## ZnSnBi2 (R3m), (11-20) surface, 4.7 Å film
GGA-PBE results
surface energy σ: 0.3 J/m^2

## Zn4TeSe3 (P-43m)
GGA-PBEsol results
ρ_calc: 5.483 g cm⁻³
mean NN distance: 2.474 Å
a-axis lattice constant: 5.745 Å
mean Te–neighbor distance (4 nearest neighbors): 2.577 Å
mean Se–neighbor distance (4 nearest neighbors): 2.459 Å

## MnCo2Ni (Pmm2, orthorhombic)
GGA-PBE results
density of states within about 0.2 eV of the Fermi energy: 1.471 states/eV per atom
average v_F: 1.856 10⁵ m/s
spin polarisation near the Fermi level: 16.58 %
largest on-site spin moment: 2.247 μ_B

## Sn2Ge2SSe3 (Pm, monoclinic), free-standing 2D crystal, layer count 1
HSE06 hybrid DFT results
remark: doubtful
ionization energy: 4.4 eV

## BiBr (C2/m, monoclinic)
PBE+D3+SOC results
remark: doubtful: it includes the strain energy of another functional's geometry
E_form: -0.7 eV per atom

## Lu2TaNbO8 (P2, monoclinic), V_Lu× center (site 1 of 2), cell size N_atoms = 24
r2SCAN meta-GGA results
net magnetic moment of the simulation cell (spin only): 3.001 μ_B
largest on-site spin moment: 0.494 μ_B

## GaAl2Sb3 (P3m1, trigonal), V_Sb× center (next to 1 Al and 3 Ga), cell size N_atoms = 24
r2SCAN meta-GGA results
remark: doubtful
net magnetic moment of the simulation cell (spin only): 0.363 μ_B
largest on-site spin moment: 0.034 μ_B

## Ru4Ge3Si (R3), Co substituting for Ru (next to 6 Ge, 6 Ru and 1 Si), 1 in 16
GGA-PBEsol results
net magnetic moment of the simulation cell (spin only): 1 μ_B
largest on-site spin moment: 0.730 μ_B

## B4PN3, sheet
HSE06 hybrid DFT results
ionization energy: 5.7 eV

## AlB3P4, free-standing 2D crystal
GGA-PBEsol results
average in-plane Young's modulus of the sheet: 99.39 N/m

## LaZn3Si2 (P6/mmm, hexagonal)
r2SCAN meta-GGA results
mean atomic volume: 18 Å³/atom

## Ga2BiSe4 (P4/nnc, tetragonal), Zn_Ga center (site 1 of 2), substituted fraction x = 1/8
r2SCAN meta-GGA results
a-axis lattice constant: 7.810 Å
lattice parameter c: 12.69 Å
doped-site bond distance d_avg, averaged over the 4 nearest neighbours: 2.473 Å
per-atom volume change ΔV/V_0: -1.241 %